Calculated properties

Q: What does r²SCAN give for substitutional Ir on the Hf site (IrHf) in ferroelectric orthorhombic hafnium(IV) oxide?
A: The distance between Ir and its nearest neighbor O in the -5 charge state is 2.06 angstrom and the Ir off-site displacement, q = -5 is 1.28 angstrom.

Q: What does HSE give for substitutional Ir on the Ti site (IrTi) in tetragonal barium metatitanate (remark: the perfect host is probably unstable at 0 K)?
A: The distance between Ir and its nearest neighbor O in the +3 charge state is 1.85 angstrom, the Ir off-site displacement, q = +3 is 0.18 angstrom, the distance between Ir and its nearest neighbor O in the +2 charge state is 1.87 angstrom, the Ir off-site displacement, q = +2 is 0.17 angstrom, the distance between Ir and its nearest neighbor O in the +1 charge state is 1.89 angstrom and the Ir off-site displacement, q = +1 is 0.17 angstrom.

Task: estimate the r²SCAN result for Ir on W's site in WO3 (space group P21/c).
Answer: distance between Ir and its nearest neighbor O in the +3 charge state 1.77 angstrom, Ir off-site displacement, q = +3 0.18 angstrom, distance between Ir and its nearest neighbor O in the +2 charge state 1.79 angstrom, Ir off-site displacement, q = +2 0.16 angstrom, distance between Ir and its nearest neighbor O in the +1 charge state 1.79 angstrom and Ir off-site displacement, q = +1 0.15 angstrom

Task: estimate the DD-RSH-CAM result for substitutional Ir on the Pb site (IrPb) in lead zirconate titanate 50/50 (Pb₂ZrTiO₆) (space group R3m) (substitutional site 3a, coordination number 9 with O ligands, mean bond length at the site 2.77 Å).
Answer: distance between Ir and its nearest neighbor O in the +4 charge state 1.83 angstrom, Ir off-site displacement, q = +4 0.51 angstrom, distance between Ir and its nearest neighbor O in the +2 charge state 1.87 angstrom, Ir off-site displacement, q = +2 1.41 angstrom, distance between Ir and its nearest neighbor O in the +1 charge state 1.95 angstrom and Ir off-site displacement, q = +1 1.35 angstrom

Task: estimate the r²SCAN result for substitutional Ir on the Ti site (IrTi) in cubic strontium titanium trioxide (space group Pm-3m).
Answer: distance between Ir and its nearest neighbor O in the +3 charge state 1.89 angstrom, Ir off-site displacement, q = +3 0.00 angstrom, distance between Ir and its nearest neighbor O in the +2 charge state 1.92 angstrom, Ir off-site displacement, q = +2 0.00 angstrom, distance between Ir and its nearest neighbor O in the +1 charge state 1.91 angstrom and Ir off-site displacement, q = +1 0.00 angstrom